* As₂SO₂ (C2): rev-vdW-DF2 directionally averaged hole effective mass (harmonic mean) 0.927 mₑ
* KZnN3O6 (R3): BEEF-vdW volume per atom 13.3 Å³/atom
* CaLaRh₄Ge₄ (P4/mmm): WC electronic density of states near the Fermi level (within about 0.2 eV) 0.450 states/eV per atom
* PbHgSe2 (I-42d): DFT-PBEsol (remark: without LO-TO splitting) highest Γ-point phonon frequency 161 1/cm